DFT results

Q: What does DFT (PBE) give for GaAl3B2As6 [Cm] (-0.5% biaxial strain in the (001) plane)?
A: The distance from Al to its farthest first-shell neighbor is 2.535 Å and the (001) out-of-plane strain is 0.305 %.

Task: estimate the HSEsol result for PtTa2P3F3 [#8].
Answer: computed E_gap 0.81 eV

Q: What does PBE+U give for Na2LiCrF7 [#46]?
A: The computed Eg sampled on the k-grid (possibly larger than the full-zone gap, set to 0 when less than 0.1 eV) is 0.91 eV.

Task: estimate the PET-OMat-S (machine-learned potential) result for AlTa2C3 [Cmcm] (remark: without LO-TO splitting).
Answer: highest Γ-point phonon frequency 700 1/cm

Q: What does BLYP+SOC give for CdIn2 [#225]?
A: The atomic volume is 32.4 Å³/atom.

Task: estimate the DFT (PBEsol) result for TiSiC2 [#160] (in the unit cell of ZrSiC2) (remark: doubtful).
Answer: hole effective mass (harmonic mean over directions) 0.674 m_0

Q: What does PBE+D3(BJ) give for ordered In0.5Ga0.5S0.125Se0.875 [#156]?
A: The ΔHf is -0.52 eV/atom.

Task: estimate the DFT (PBE) result for K2AgFeF6 [#225] (uniaxial strain ε = +1% along [111]) (remark: not the ground state).
Answer: computed E_gap 0.58 eV